We ran r2SCAN+rVV10 on I on Se's site in α-GeSe (space group Pnma) (remark: this charge state isn't settled) and found that its Bader charge on I for defect charge state q = -1 is -0.40 e. When I on C's site in C (space group Fd-3m) is calculated with r²SCAN (remark: this charge state isn't settled), the Bader charge on I for defect charge state q = +3 is 1.74 e, the Bader charge on I for defect charge state q = +2 is 1.69 e, the Bader charge on I for defect charge state q = +1 is 1.66 e, the Bader charge on I for defect charge state q = 0 is 1.64 e, the Bader charge on I for defect charge state q = -1 is 1.63 e and the Bader charge on I for defect charge state q = -2 is 1.81 e. When an I atom occupying an As lattice site in tetragonal ordered AlSb₀.₅As₀.₅ (space group P4̄m2, #115) (atomically ordered alloy) is calculated with r2SCAN+rVV10, the Bader charge on I for defect charge state q = +2 is -0.81 e. When an I atom occupying a Te lattice site in zinc-blende CdTe is calculated with r2SCAN+rVV10, the Bader charge on I for defect charge state q = +1 is -0.47 e.